{"compound": "monoclinic Mg2Cd4Se4TeS", "space_group": "Cm, #8", "method": "DFT (PBEsol)", "direction-averaged hole mass mh (harmonic mean) [m₀]": 0.287}
{"compound": "CuInSiTe4", "space_group": "I-4", "method": "mTASK", "direction-averaged hole mass mh (harmonic mean) [m₀]": 0.363}
{"compound": "triclinic C6H5FN2", "space_group": "P-1, #2", "system": "pressurized to 3 GPa", "method": "HSE06+D3(BJ)", "remark": "doubtful", "direction-averaged hole mass mh (harmonic mean) [m₀]": 3.916}
{"compound": "rhombohedral Ga3Al5PAs7", "space_group": "R3m, #160", "system": "pressurized to 4.5 GPa", "method": "PBEsol+D3", "direction-averaged hole mass mh (harmonic mean) [m₀]": 0.247}
{"compound": "cubic xenon", "space_group": "Im-3m, #229", "method": "DFT-LDA", "remark": "doubtful", "direction-averaged hole mass mh (harmonic mean) [m₀]": 1.018}
{"compound": "monoclinic C9H9ClO3", "space_group": "P21, #4", "system": "pressurized to 1.5 GPa", "method": "MS0", "direction-averaged hole mass mh (harmonic mean) [m₀]": 2.110}
{"compound": "Mg4Cd4S7Se", "space_group": "P3m1", "method": "DFT (PBEsol)", "direction-averaged hole mass mh (harmonic mean) [m₀]": 0.565}
{"compound": "orthorhombic Tl4F3Br", "space_group": "Pmmm, #47", "method": "vdW-DF-cx", "remark": "doubtful", "direction-averaged hole mass mh (harmonic mean) [m₀]": 0.384}
{"compound": "trigonal InAl5P2As4", "space_group": "P3m1, #156", "system": "pressurized to 1.5 GPa", "method": "DFT-LDA", "direction-averaged hole mass mh (harmonic mean) [m₀]": 0.272}
{"compound": "monoclinic HfSn3O8", "space_group": "P2, #3", "system": "pressurized to 12 GPa", "method": "mBJ", "remark": "doubtful", "direction-averaged hole mass mh (harmonic mean) [m₀]": 2.894}
{"compound": "monoclinic Ca2Al3GaSe8", "space_group": "Pm, #6", "method": "r2SCAN meta-GGA", "direction-averaged hole mass mh (harmonic mean) [m₀]": 0.635}
{"compound": "monoclinic magnesium metasilicate", "space_group": "P21/c, #14", "system": "biaxial ε∥ = +2%, (100) plane", "method": "DFT-LDA", "direction-averaged hole mass mh (harmonic mean) [m₀]": 5.573}
{"compound": "trigonal Mg3Zn3S4Se2", "space_group": "P3m1, #156", "method": "r2SCAN meta-GGA", "direction-averaged hole mass mh (harmonic mean) [m₀]": 0.484}
{"compound": "BaSr2Ti3O9", "space_group": "P-3m1", "system": "+1.6% uniaxial strain along [11-20]", "method": "r2SCAN meta-GGA", "remark": "doubtful: the result may have an error that comes from the set-up or the analysis", "direction-averaged hole mass mh (harmonic mean) [m₀]": 1.235}
{"compound": "trigonal CsAlAsH", "space_group": "P3m1, #156", "system": "biaxial ε∥ = +1.6%, (0001) plane", "method": "DFT-LDA", "direction-averaged hole mass mh (harmonic mean) [m₀]": 1.251, "strain-induced change in total energy [meV/atom]": 3.126, "average in-plane stress (tensile positive) [GPa]": 1.434}
{"compound": "monoclinic C2H6O6", "space_group": "P21/c, #14", "method": "DFT-LDA", "direction-averaged hole mass mh (harmonic mean) [m₀]": 1.810}